Computed values

We ran HSE06 hybrid DFT on Bi2CdGeO6 (space group Cc) and found that its calculated E_gap is 4.09 eV.
We ran r²SCAN+rVV10 on RbKPdP2 (space group Cmcm, orthorhombic) (element: Rb) and found that its lowest phonon frequency among zone-center optical and cell-doubling modes (dispersion-corrected r2SCAN) is 41 cm^-1.
When K34Cd5SiO24 (space group P31m, trigonal) is calculated with r2SCAN meta-GGA, the mass density is 3.01 g cm⁻³, the energy above the convex hull of competing phases is 20 meV atom⁻¹ and the cohesive energy E_c is 3.05 eV/atom.
When Zn2P2Se6 (space group C2/m, monoclinic) is calculated with vdW-DF3-opt2, the net spin moment is 0.00 μ_B/atom.
When Hg2SnCl6 (space group I-4, tetragonal) is calculated with r²SCAN+rVV10, the mass density is 4.31 g cm⁻³, the energy above the convex hull of competing phases is 51 meV atom⁻¹ and the cohesive energy E_c is 2.36 eV/atom.
When MgTlAs (space group F-43m) is calculated with r²SCAN+rVV10, the mass density is 6.85 g cm⁻³, the energy above the convex hull of competing phases is 292 meV atom⁻¹ and the cohesive energy E_c is 2.56 eV/atom.
When LaCoSi (space group P4/nmm, tetragonal) is calculated with r2SCAN meta-GGA, the max. atomic moment is 0.84 Bohr magnetons, the magnetic polarization J is 0.00 T, the absolute DOS spin polarization at E_F is 0.0 % and the ferromagnetic stabilization energy relative to the lowest competing magnetic order is -4 meV per magnetic atom.
We ran r2SCAN meta-GGA on Ca4Ga3Si5 (space group Fmm2, orthorhombic) and found that its net spin moment is 0.00 μ_B/atom.